1. GaInO3 (Pnma, No. 62), no spin: PBE B0 170 GPa
2. EuLu2O4 (Pnma): r2SCAN B0 135 GPa
3. Cs3OI (P63/mmc): r2SCAN+rVV10 B0 13 GPa
4. PdHfS2 (Pnma): r2SCAN B0 103 GPa
5. Au4N4Ti5 (R-3m, No. 166): r2SCAN B0 201 GPa
6. La2Pt6Au (R-3m): r2SCAN B0 168 GPa
7. F4ORbRh (C2/m, No. 12): r2SCAN+rVV10 B0 47 GPa
8. CuSi2YZn (I-4m2, No. 119): PBE B0 101 GPa
9. F3HMn2 (P-421m, No. 113): r2SCAN+U B0 81 GPa
10. Al3Zr4 (P6/mmm, No. 191): PBE B0 108 GPa
11. hexagonal diplatinum silicide: r2SCAN B0 218 GPa
12. PbRbTe3Tl3 (C2/m, No. 12): r2SCAN+rVV10 B0 28 GPa
13. HfPd2Zn (Fm-3m, No. 225): r2SCAN B0 165 GPa
14. SrRuRhSi2 (I-4m2): r2SCAN B0 89 GPa
15. CdCsP (P213, No. 198): r2SCAN+rVV10 B0 34 GPa
16. Cd2EuPt (Cmcm, No. 63): r2SCAN B0 69 GPa